When an ordered monolayer of the carboxylic acid C7H5F9O2 (R-COOH → RCOO* + H*, R = 1H,1H,2H,2H-perfluorohexyl, H* on a surface anion) on HfO2(001) (monoclinic, clean surface) (coverage 3.79 molecules nm⁻², 1 per surface cell) is calculated with BEEF-vdW on rev-vdW-DF2 geometries (remark: this kind of calculation missed its lab check; such changes were mostly too negative; the surface may rebuild to a lower form; includes a rearrangement of the surface), the change in work function on coating (the step in the vacuum level, with no band bending) is 0.05 eV.
When C on N's site near the interface of pseudomorphic Al0.25Ga0.75N on GaN(0001) (4.2 Å into the GaN from interface 1, the Ga face, (0001), of GaN against Al0.25Ga0.75N) is calculated with hybrid DFT (HSE06) (remark: one site in one model; shallow levels aren't counted), the stable charge with the Fermi level at the VBM of GaN is 1 e and the stable charge with the Fermi level at the CBM of GaN is -1 e.